crystal & symmetry & case & theory & remark & result \\
\hline
AmNa₂Se₃ & C2/m, monoclinic & - & HSE06 & - & computed band gap 0.00 eV \\
Bi₂Nb₃Ti₃ & R32, rhombohedral & - & r2SCAN & - & G-modulus 35.7 GPa; Young's modulus E 98.5 GPa; Poisson's ratio 0.38; crystal density 9.24 g/cc; bulk modulus B 136 GPa; A_U 1.3 \\
PaBe₂Cs₃O₆ & P3̄m1, trigonal & - & r2SCAN & - & K_0 51 GPa \\
Pb₂Rb₃I₂Br₅ & I4/mmm, tetragonal & - & r²SCAN shifted to the HSE06 gap + spin-orbit coupling & - & n(0) 2.08; high-frequency dielectric constant 4.34; RI at 589 nm 2.26; long-wavelength birefringence 0.018; birefringence at 589 nm 0.053; direct absorption onset at α = 1 μm⁻¹ 1.55 eV \\
CaYbSbI & R3m & - & r²SCAN+rVV10 & - & calcium electric field gradient (V_zz) 1.46 ×10²¹ V/m²; quadrupole asymmetry parameter for calcium 0.00; Ca quadrupolar coupling constant C_Q (absolute value) 1.44 MHz; highest pure quadrupole resonance frequency of calcium 0.308 MHz; antimony electric field gradient (V_zz) 4.87 ×10²¹ V/m²; quadrupole asymmetry parameter for antimony 0.00 \\
PbCaK₂F₆ & P2₁/c, monoclinic & - & r2SCAN & - & Ca quadrupolar coupling constant C_Q (absolute value) 0.659 MHz; highest pure quadrupole resonance frequency of calcium 0.138 MHz; lead electric field gradient (V_zz) 4.00 ×10²¹ V/m²; quadrupole asymmetry parameter for lead 0.60 \\
In₂ScTlBr₆ & R3̄, rhombohedral & - & r²SCAN+rVV10 & - & distance between the nearest scandium and bromine atoms 2.64 Å; distance between the nearest indium and bromine atoms 3.22 Å; distance between the nearest thallium and bromine atoms 3.25 Å \\
Ir₂ScSi₂ & P4/nmm, tetragonal & - & r2SCAN & - & L* (CIELAB colour) 75; a* value 1; b* coordinate in CIELAB colour space 3; CIELAB chroma C* 4 \\
PdRhFeMg & F4̄3m, cubic & - & r2SCAN & - & average QTAIM atomic volume of Mg 5.0 Å3; average QTAIM atomic volume of Fe 11.6 Å3; average QTAIM atomic volume of Rh 20.6 Å3; average QTAIM atomic volume of Pd 19.9 Å3 \\
Al₃Zr₂Sc & Imma, orthorhombic & - & r2SCAN & metallic, and in good metals electrons carry most of the heat & Pugh's ratio B/G 1.74; longitudinal speed of sound 6.28 km s⁻¹; v_t 3.58 km s⁻¹; average sound velocity 3.98 km s⁻¹; Debye temperature 442 K; minimum lattice thermal conductivity 1.0 W/mK \\
Sn₄Pd₅Ba₂ & Fmmm, orthorhombic & - & r2SCAN & - & real part of the dielectric function at 633 nm -1.4; optical dielectric constant (imaginary part, 633 nm) 11 \\
Sc₃PdO₆ & R3̄, rhombohedral & - & r2SCAN & - & electron band mass 12.00 m₀ \\
GaCoMnTi & Pmmm, orthorhombic & - & r2SCAN & - & real part of the dielectric function at 633 nm 3.8; optical dielectric constant (imaginary part, 633 nm) 25 \\
C₂₄H₂₄MnN₆O₁₀ & P1̄, triclinic & - & r²SCAN+rVV10 & - & average QTAIM atomic volume of N 11.3 Å3; average QTAIM atomic volume of H 5.0 Å3; average QTAIM atomic volume of Mn 10.5 Å3; average QTAIM atomic volume of C 10.3 Å3; average QTAIM atomic volume of O 15.3 Å3 \\
SrCa2Al9 & R-3m & - & r2SCAN & - & G-modulus 35.9 GPa; Young's modulus E 90.3 GPa; Poisson's ratio 0.26; crystal density 2.73 g/cc; bulk modulus B 61.9 GPa; A_U 0.21 \\
Hf2ON2 & P1 & - & HSE06 & - & computed E_g (direct) 3.28 eV; computed band-gap energy (incl. SOC) 3.26 eV; computed minimum vertical band gap in the presence of SOC 3.28 eV \\
Mg2ZnTeO6 & R3 & - & r2SCAN & - & G-modulus 63.2 GPa; Young's modulus E 166 GPa; Poisson's ratio 0.31; crystal density 5.25 g/cc; bulk modulus B 146 GPa; A_U 1.1 \\
Ag₅RbSe₃ & P4/nbm, tetragonal & - & r2SCAN & - & rubidium electric field gradient (V_zz) -1.08 ×10²¹ V/m²; quadrupole asymmetry parameter for rubidium 0.00; Rb quadrupolar coupling constant C_Q (absolute value) 3.50 MHz; highest pure quadrupole resonance frequency of rubidium 1.75 MHz \\
InCu₄Tb & F4̄3m, cubic & - & r2SCAN & - & real part of the dielectric function at 633 nm -19; optical dielectric constant (imaginary part, 633 nm) 39 \\
Gd4BCl5 & C2/m & - & r²SCAN+rVV10 & - & distance between the nearest gadolinium and boron atoms 2.50 Å; distance between the nearest gadolinium and chlorine atoms 2.76 Å \\
Al₂Pd₄La₃ & C2/m, monoclinic & - & r2SCAN & - & L* (CIELAB colour) 77; a* value 3; b* coordinate in CIELAB colour space 10; CIELAB chroma C* 10 \\
Pb₃NiEr₅ & P6₃/mcm, hexagonal & - & r2SCAN & - & stiffness matrix element C11 133 GPa; stiffness matrix element C12 50.0 GPa; stiffness matrix element C13 38.5 GPa; stiffness matrix element C33 90.6 GPa; stiffness matrix element C44 36.6 GPa \\
NbNi2Zn & Pmmn & - & r2SCAN & - & stiffness matrix element C11 329 GPa; stiffness matrix element C12 139 GPa; stiffness matrix element C13 113 GPa; stiffness matrix element C22 242 GPa; stiffness matrix element C23 182 GPa; stiffness matrix element C33 297 GPa \\
SnCuPd₄ & C2/m, monoclinic & - & r2SCAN & - & unscreened plasma frequency 5.92 eV; root-mean-square Fermi velocity 7.30 ×10⁵ m/s; λ × ρ_0 10.6 ×10⁻¹⁶ Ω m²; min. plasma freq. 5.30 eV; largest principal plasma frequency 6.22 eV; resistivity scaling figure of merit ρλ for the best axis 9.78 ×10⁻¹⁶ Ω m² \\
Hf6PdC4 & Cmcm & - & r2SCAN & - & ρλ product along the least favorable axis 73.0 ×10⁻¹⁶ Ω m² \\
Al₆ThY & P6̄m2, hexagonal & - & r2SCAN & - & L* (CIELAB colour) 86; a* value -4; b* coordinate in CIELAB colour space 5; CIELAB chroma C* 6 \\
Pt₆Rh₂Fe & P4₂/mnm, tetragonal & - & r2SCAN & - & average QTAIM atomic volume of Fe 9.3 Å3; average QTAIM atomic volume of Rh 13.7 Å3; average QTAIM atomic volume of Pt 15.9 Å3 \\
RbSb(SO4)2 & R32 & 121Sb Mössbauer spectrum & r2SCAN & - & Sb isomer shift δ (vs. InSb) -12.84 mm/s; quadrupole coupling eQV_zz at the Sb site 1.58 mm/s; antimony electric field gradient (V_zz) -3.61 ×10²¹ V/m²; quadrupole asymmetry parameter for antimony 0.00 \\
Nb₂TiHfC₄ & P2/m, monoclinic & - & r2SCAN & - & average QTAIM atomic volume of Hf 10.6 Å3; average QTAIM atomic volume of Ti 8.2 Å3; average QTAIM atomic volume of Nb 10.8 Å3; average QTAIM atomic volume of C 12.4 Å3 \\
La2AgAu6 & P-3m1 & - & r2SCAN & - & interband ε_2 at 0.5 eV 70; interband ε_2 at 0.75 eV 40; interband ε_2 at 1 eV 24; interband ε_2 at 1.25 eV 24; interband ε_2 at 1.5 eV 22; interband ε_2 at 2 eV 12 \\
C12H16BrNO3 & P-1 & - & r²SCAN+rVV10 shifted to the HSE06 gap & - & refractive index at 589 nm at 22° to the c axis 1.59; index of refraction at 589 nm along a principal axis tilted 33° from a 1.68; index of refraction at 589 nm along a principal axis tilted 59° from a 1.84 \\
ordered Mg₀.₅Zn₁.₅Ag & Fmmm, orthorhombic & - & r2SCAN & - & number of 4d electrons per silver atom in filled states 9.9; occupied Ag 4d band center relative to the Fermi level -5.48 eV; number of 3d electrons per zinc atom in filled states 10; occupied Zn 3d band center relative to the Fermi level -8.03 eV \\